DFT results

## niobium cobalt selenide (NbCoSe2) in P-4m2, No. 115, biaxially strained by +2.4% in the (001) plane
rVV10 results
remark: doubtful
magnetocrystalline anisotropy energy (positive for an easy axis): -0.041 meV atom⁻¹

## YAu5Al2 in I4/mmm
DFT (r2SCAN) results
crystal density: 13.01 g cm⁻³
average nearest-neighbor distance ⟨dNN⟩: 2.783 Å
a: 4.469 Å
lattice constant c: 14.42 Å
average distance from the Au site to its first coordination shell: 2.999 Å

## Na4Cr2O5 in Fddd
PBE+U results
a: 5.930 Å
b-axis lattice constant: 9.285 Å
lattice constant c: 20.24 Å

## LiAgIn2Sn2Se8 in Imm2, No. 44
DFT (r2SCAN) results
electron effective mass: 0.14 m0

## manganese molybdenum nitride (Mn2MoN) in R3m, No. 160, biaxially strained by +1% in the (11-20) plane
hybrid DFT (HSE06) results
electronic DOS in a window of about ±0.2 eV centered on the Fermi energy: 0.409 states/eV per atom
spin polarization around the Fermi energy: 4.79 %
largest single-site spin moment (m_max): 3.023 μB

## cesium copper rhodium fluoride (Cs2CuRhF6) in Fm-3m, No. 225
LDA+U results
electron effective mass: 1.12 m0

## Nb11V in Cmmm
GFN1-xTB (tight binding) results
atomic volume: 18.1 A^3/atom

## C4H3Cl2NS in P21/c, at 3 GPa
MS2 results
electron effective mass: 1.43 m0

## RuZrVN2 in R3m
PET-OMat-S (machine-learned potential) results
Hill-averaged shear modulus GH: 37.52 GPa
VRH-averaged elastic modulus E: 106.0 GPa
second-order elastic constant C11: 289.3 GPa
second-order elastic constant C12: 165.9 GPa
second-order elastic constant C13: 136.5 GPa
second-order elastic constant C33: 362.6 GPa

## Na2SiSe3 in Cmc2_1, No. 36, biaxially strained by +1% in the (001) plane
DFT (PBEsol) results
hole effective mass (harmonic mean over directions): 0.988 m0
strain energy per atom: 0.755 meV atom⁻¹
mean biaxial stress (tension positive): 0.539 GPa

## cadmium mercury selenide (Cd3HgSe4) in Pm, No. 6
PBE0 results
calculated bandgap energy: 1.76 eV

## strontium tungsten oxide (Sr3WO6) in C2/m, No. 12
hybrid DFT (HSE06) results
calculated bandgap energy: 4.39 eV

## CrAl4 intermetallic in I4/m, No. 87, ISPIN = 1
DFT (r2SCAN) results
atomic volume: 14.1 A^3/atom

## Cu2CdSiTe4 in Ama2
DFT (r2SCAN) results
remark: doubtful
electron effective mass: 0.27 m0

## SrPbH2O2ClBr in P3m1, No. 156, uniaxial [11-20] strain of -0.8%
DFT (r2SCAN) results
electron effective mass: 0.51 m0

## MgCuNiIn in F-43m
DFT (LDA) results
calculated bandgap energy: 0.00 eV